First-principles data

CHGNet 0.3.0+D3(BJ) (machine-learned potential) run on ordered In0.25Al0.75Se in P63mc, under 4.5 GPa pressure finished: lowest Γ-point phonon frequency excluding acoustic modes (imaginary reported as negative) = -35.95 1/cm